First-principles data

- an interstitial N2 molecule in amorphous In-Ga-Zn oxide (In:Ga:Zn = 2:1:2), charge 0, as an N2 molecule, with N bonded to no metal, and N bonded to no metal: r2SCAN (remark: a learned potential made the glass) d(N–N) 1.095 angstrom, highest harmonic wavenumber of the defect with the host atoms frozen 2380 cm⁻¹, average Bader charge of those N atoms -0.05 e